Computed values

compound, case, method, remark, "O 1s binding energy shift without final-state effects, relative to the O average in the defect-free film [eV]", "O 1s binding energy shift in the initial-state approximation, relative to the same atom without the defect [eV]"
amorphous gallium-zinc oxide (1:5 Ga:Zn), "O atom (bonded to 4 Zn; 2.74 Å from the defect) at interstitial H (charge -1; as H on metal; nearest metals Zn at 1.6 Å, Zn at 1.7 Å, Zn at 2.4 Å, Zn at 2.4 Å and Zn at 3.0 Å)", r2SCAN, "not checked against measurements; a learned potential made the glass; usually not the lowest form at this charge; without the cell's charged background, about 0.2 eV higher per unit of positive charge; with the core hole its sign may differ", -0.22, -0.27
amorphous gallium-zinc oxide (1:1 Ga:Zn), "O atom (bonded to 1 Ga and 3 Zn; 3.44 Å from the defect) at interstitial H (charge +1; as a hydroxyl; nearest metals Zn at 2.4 Å, Zn at 2.4 Å, Zn at 2.6 Å, Ga at 2.7 Å and Zn at 2.7 Å)", r2SCAN, "not checked against measurements; a learned potential made the glass; includes a lasting rearrangement of the glass; without the cell's charged background, about 0.2 eV higher per unit of positive charge; with the core hole its sign may differ", 0.55, -0.10
amorphous In-Ga-Zn oxide (In:Ga:Zn = 5:1:6), "O atom (bonded to 4 Zn; 3.25 Å from the defect) at an O vacancy with one H 2.6 Å away (charge -1; as H on metal; the missing O was bonded to 2 In and 2 Zn; the metals nearest to the vacant site are In at 1.6 Å, In at 1.9 Å, Zn at 2.6 Å, Zn at 2.7 Å and Zn at 2.9 Å)", r2SCAN, "not checked against measurements; a learned potential made the glass; it may ionize in a larger cell; metals trap two of the electrons, and in HSE06 such forms are almost never as stable as charge +1; without the cell's charged background, about 0.2 eV higher per unit of positive charge; with the core hole its sign may differ", -0.40, -0.02
amorphous gallium-zinc oxide (1:2 Ga:Zn), "O atom (bonded to 1 Ga and 2 Zn; to 1 Ga and 3 Zn without the defect; 3.46 Å from the defect) at interstitial H (charge -1; as a hydroxyl; nearest metals Zn at 2.2 Å, Zn at 2.4 Å, Zn at 2.5 Å, Zn at 2.6 Å and Zn at 2.7 Å)", r2SCAN, "not checked against measurements; a learned potential made the glass; metals trap two of the electrons, and in HSE06 such forms are almost never as stable as charge +1; includes a lasting rearrangement of the glass; without the cell's charged background, about 0.2 eV higher per unit of positive charge; with the core hole its sign may differ", -0.70, -0.17
low-density a-InGaZnO4 (ρ = 5.24 g/cm³), "O atom (bonded to 2 In and 1 Ga; 3.04 Å from the defect) at an O vacancy with one H 3.9 Å away (charge -1; as H on metal; the missing O was bonded to 2 In and 1 Ga; the metals nearest to the vacant site are In at 1.6 Å, In at 2.0 Å, In at 2.9 Å, In at 3.5 Å and Ga at 3.5 Å)", r2SCAN, "not checked against measurements; a learned potential made the glass; metals trap two of the electrons, and in HSE06 such forms are almost never as stable as charge +1; without the cell's charged background, about 0.2 eV higher per unit of positive charge; with the core hole its sign may differ", 0.12, -0.34
amorphous indium-gallium oxide (3:1 In:Ga), "O atom (bonded to 4 In; 3.38 Å from the defect) at an O vacancy holding one H (charge -1; as H on metal; the missing O was bonded to 4 In; nearest metals In at 2.0 Å, In at 2.3 Å, In at 2.3 Å, In at 2.3 Å and In at 3.6 Å)", r2SCAN, "not checked against measurements; a learned potential made the glass; it may ionize in a larger cell; metals trap two of the electrons, and in HSE06 such forms are almost never as stable as charge +1; without the cell's charged background, about 0.2 eV higher per unit of positive charge; with the core hole its sign may differ", 0.01, 0.09
amorphous In-Ga-Zn-O (In:Ga:Zn = 3:2:1), "O atom (bonded to 2 In, 1 Ga and 1 Zn; 3.26 Å from the defect) at an O vacancy (charge 0; the missing O was bonded to 3 In and 1 Ga; nearest metals Ga at 1.6 Å, In at 2.0 Å, In at 2.6 Å, In at 2.6 Å and In at 3.6 Å)", r2SCAN, not checked against measurements; a learned potential made the glass; with the core hole its sign may differ, -0.10, -0.23
amorphous In-Ga-Zn-O (In:Ga:Zn = 1:4:1), "O atom (bonded to 3 Ga; 2.96 Å from the defect) at interstitial H (charge +1; as a hydroxyl; nearest metals Ga at 2.4 Å, In at 2.7 Å, Ga at 3.0 Å, Zn at 3.1 Å and Ga at 3.4 Å)", r2SCAN, "not checked against measurements; a learned potential made the glass; without the cell's charged background, about 0.2 eV higher per unit of positive charge; with the core hole its sign may differ", -0.17, 0.15
amorphous gallium-zinc oxide (2:1 Ga:Zn), "O atom (bonded to 2 Ga and 2 Zn; 3.73 Å from the defect) at interstitial H (charge -1; as H on metal; nearest metals Ga at 1.6 Å, Ga at 3.3 Å, Ga at 3.4 Å, Ga at 3.5 Å and Ga at 3.5 Å)", r2SCAN, "not checked against measurements; a learned potential made the glass; usually not the lowest form at this charge; without the cell's charged background, about 0.2 eV higher per unit of positive charge; with the core hole its sign may differ", -0.47, -0.04
amorphous gallium-zinc oxide (5:1 Ga:Zn), "O atom (bonded to 3 Ga; 3.43 Å from the defect) at an O vacancy (charge +2; the missing O was bonded to 3 Ga; nearest metals Ga at 2.3 Å, Ga at 2.3 Å, Ga at 2.9 Å, Ga at 3.0 Å and Zn at 3.3 Å)", r2SCAN, "not checked against measurements; a learned potential made the glass; includes a lasting rearrangement of the glass; without the cell's charged background, about 0.2 eV higher per unit of positive charge; with the core hole its sign may differ", 0.15, -0.28
amorphous In-Ga-Zn-O (In:Ga:Zn = 10:1:1), "O atom (bonded to 2 In and 1 Ga; 3.47 Å from the defect) at interstitial H (charge -1; as a hydroxyl; nearest metals Ga at 2.5 Å, In at 2.7 Å, In at 2.9 Å, In at 2.9 Å and In at 2.9 Å)", r2SCAN, "not checked against measurements; a learned potential made the glass; metals trap two of the electrons, and in HSE06 such forms are almost never as stable as charge +1; without the cell's charged background, about 0.2 eV higher per unit of positive charge; with the core hole its sign may differ", -0.60, 0.08
amorphous In-Ga oxide (In:Ga = 2:1), "O atom (bonded to 1 In and 2 Ga; 2.72 Å from the defect) at interstitial H (charge +1; as a hydroxyl; nearest metals Ga at 2.4 Å, Ga at 2.4 Å, Ga at 2.4 Å, In at 2.8 Å and In at 2.9 Å)", r2SCAN, "not checked against measurements; a learned potential made the glass; without the cell's charged background, about 0.2 eV higher per unit of positive charge; with the core hole its sign may differ", -0.28, -0.03
amorphous In-Ga-Zn oxide (In:Ga:Zn = 3:1:2), "O atom (bonded to 3 In and 1 Ga; 3.85 Å from the defect) at an O vacancy holding one H (charge -1; as H on metal; the missing O was bonded to 1 In and 2 Zn; nearest metals Zn at 1.8 Å, Zn at 2.0 Å, In at 2.1 Å, In at 3.3 Å and Ga at 3.4 Å)", r2SCAN, "not checked against measurements; a learned potential made the glass; it may ionize in a larger cell; metals trap two of the electrons, and in HSE06 such forms are almost never as stable as charge +1; without the cell's charged background, about 0.2 eV higher per unit of positive charge; with the core hole its sign may differ", 0.05, 0.09
amorphous In-Ga oxide (In:Ga = 1:5), "O atom (bonded to 3 Ga; to 2 Ga without the defect; 2.30 Å from the defect) at an O vacancy holding one H (charge -1; as H on metal; the missing O was bonded to 3 Ga; nearest metals Ga at 1.6 Å, Ga at 1.8 Å, Ga at 2.5 Å, Ga at 3.4 Å and Ga at 3.6 Å)", r2SCAN, "not checked against measurements; a learned potential made the glass; metals trap two of the electrons, and in HSE06 such forms are almost never as stable as charge +1; without the cell's charged background, about 0.2 eV higher per unit of positive charge; with the core hole its sign may differ", -0.01, 0.18
amorphous In-Ga-Zn-O (In:Ga:Zn = 2:1:3), "O atom (bonded to 2 In and 2 Zn; 3.09 Å from the defect) at interstitial H (charge -1; as H on metal; nearest metals Zn at 1.5 Å, Zn at 1.8 Å, Zn at 1.9 Å, Zn at 2.9 Å and Zn at 3.4 Å)", r2SCAN, "not checked against measurements; a learned potential made the glass; usually not the lowest form at this charge; includes a lasting rearrangement of the glass; without the cell's charged background, about 0.2 eV higher per unit of positive charge; with the core hole its sign may differ", 0.09, -0.01
amorphous indium-zinc oxide (1:1 In:Zn), "O atom (neighbours Zn at 1.99 Å (which has 4 O), Zn at 2.01 Å (3 O), In at 2.10 Å (4 O), Zn at 2.32 Å (4 O); 2.94 Å from the defect) at interstitial H (charge -1; as H on metal; nearest metals Zn at 1.6 Å, In at 2.0 Å, In at 2.7 Å, Zn at 2.7 Å and Zn at 2.8 Å)", r2SCAN, "not checked against measurements; a learned potential made the glass; usually not the lowest form at this charge; includes a lasting rearrangement of the glass; without the cell's charged background, about 0.2 eV higher per unit of positive charge; with the core hole its sign may differ", 0.31, 0.70